Simulation summary

Within DFT-r2SCAN, aluminium monotelluride (AlTe) (space group #225) (-0.75% uniaxial strain along [001]) is found to have a near-Fermi-level density of states (DOS, window half-width ≈ 0.2 eV) of 0.432 states/eV per atom, a Fermi-surface average of vF of 9.913 10⁵ m/s, a strain-induced change in total energy of 0.356 meV/atom and an applied uniaxial stress (σ > 0 for tension) of -0.724 GPa.
Within HSE03, TaZr3C4 (space group #221) is found to have a near-Fermi-level density of states (DOS, window half-width ≈ 0.2 eV) of 0.162 states/eV per atom.
molybdenum monoarsenide (MoAs) (space group #187) (-1% uniaxial strain along [0001]) was studied in DFT-PBEsol, where its near-Fermi-level density of states (DOS, window half-width ≈ 0.2 eV) equals 0.465 states/eV per atom, its Fermi-surface average of vF equals 5.363 10⁵ m/s, its ħω_p (directional average) equals 4.998 eV, its ωp (basal plane) equals 4.763 eV, its ħω_p,c equals 5.440 eV and its direction-averaged resistivity scaling figure of merit (ρ0λ) equals 12.09 10⁻¹⁶ Ω m².
Within DFT-HSE06, Ba2SrNa (space group #216) is found to have a near-Fermi-level density of states (DOS, window half-width ≈ 0.2 eV) of 1.234 states/eV per atom, an elastic stiffness constant C11 of 6.37 GPa, an elastic stiffness constant C12 of 7.55 GPa and an elastic stiffness constant C44 of 4.50 GPa.